Calculated properties

Q: What does PET-MAD, by heating in classical dynamics give for orthorhombic CaNbO$_{3}$ (temperature: 1600)?
A: The onset temperature of the first change in average crystal symmetry in MD heating runs using a universal machine-learning potential is 1450 K.